First-principles data

TaMoSTe3 (P3m1) by DFT-r2SCAN (remark: doubtful) => DOS within ~0.4 eV of EF 0.455 states/eV per atom